DFT results

PET-MAD-S 1.6 (machine-learned potential) run on B4MgSi (space group P6/mmm) finished: E_form = 0.2 eV atom⁻¹
PET-OMat-S (machine-learned potential) run on CeIn3Lu2 (space group P4/mmm) finished: E_form = -0.4 eV atom⁻¹
AM05 run on BaCuZn2 (space group Cmcm) finished: E_form = -0.1 eV atom⁻¹
PET-OMat-S (machine-learned potential) run on Tl2Zr (space group I41/amd) finished: E_form = 0.0 eV atom⁻¹
LDA run on AgPt7 (space group Fm-3m) (remark: doubtful: it includes the strain energy of another functional's geometry) finished: E_form = 0.0 eV atom⁻¹
GGA-PBEsol run on RbICl6 (space group R-3m) finished: E_form = -0.7 eV atom⁻¹
GGA-PBEsol run on K4NiPdSe4 (space group C2/m) finished: E_form = -0.8 eV atom⁻¹
WC run on MnO6Pb2W (space group C2/m) (remark: doubtful: it includes the strain energy of another functional's geometry) finished: E_form = -1.7 eV atom⁻¹
GGA-PBEsol run on CrHg5Ni2O8 (space group P4/mmm) (remark: doubtful: it relaxed to a cell whose proportions differ from the given one's by over 8%) finished: E_form = -0.4 eV atom⁻¹
MACE-MPA-0 (machine-learned potential) run on Ge4HfNi2Ti (space group P4mm) finished: E_form = -0.5 eV atom⁻¹
r²SCAN run on B6Ga2N5P3 (space group P3m1) finished: E_form = -0.4 eV atom⁻¹
r2SCAN+rVV10 run on Au4Cu4Ru (space group I4/mmm) (remark: doubtful: it includes the strain energy of another functional's geometry) finished: E_form = 0.1 eV atom⁻¹
r²SCAN run on As2La2Pd (space group P63/mmc) finished: E_form = -1.6 eV atom⁻¹
vdW-DF3-opt2 run on TlIn4I5 (space group R-3m) (remark: doubtful: it includes the strain energy of another functional's geometry) finished: E_form = -0.7 eV atom⁻¹
PET-OMat-S (machine-learned potential) run on AuIn2Ni11Sc2 (space group I4/mmm) finished: E_form = -0.2 eV atom⁻¹
GGA-PBEsol run on Na3Ga (space group P4/mmm) finished: E_form = 0.1 eV atom⁻¹